First-principles data

| Crystal | Space group | Method | Formation energy [eV per atom] | lab value |
|---|---|---|---|---|
| cubic Li$_2$Zn$_3$O$_4$ | No. 217 | r2SCAN | -1.7 | - |
| orthorhombic CaMnNI | No. 59 | r2SCAN | -1.1 | - |
| monoclinic CrMnSi$_4$ | No. 3 | r2SCAN | -0.2 | - |
| monoclinic YAgO$_2$ | No. 14 | r2SCAN | -2.4 | - |
| cubic CaPtBi | No. 216 | r2SCAN | -0.8 | - |
| orthorhombic SnO$_2$ | No. 62 | r2SCAN | -1.8 | SnO2 (P42/mnm): formation enthalpy = -577.6 kJ/mol (298 K) |
| Nb6MoB8C3 | P-3m1 | r2SCAN | -0.6 | - |
| rhombohedral BiSb$_3$Te$_6$ | No. 166 | optB86b-vdW | -0.1 | - |
| ZnFe2O3 | F222 | r2SCAN+U | -1.5 | - |
| CrZr6I12 | R-3 | r2SCAN | -1.0 | - |
| Be2Si8C9 | P-4m2 | r2SCAN | -0.3 | - |
| orthorhombic TeO$_2$ | No. 36 | r2SCAN+rVV10 | -0.9 | TeO2 (P41212): formation enthalpy = -321 kJ/mol (298 K) |
| trigonal LiV$_2$O$_2$F | No. 164 | r2SCAN+U | -2.1 | - |
| CuAuO3 | Cc | r2SCAN | -0.3 | - |
| cubic V$_7$Fe$_9$Sb$_8$ | No. 216 | r2SCAN | -0.1 | - |
| tetragonal CoFeVO$_4$ | No. 76 | r2SCAN+U | -1.9 | - |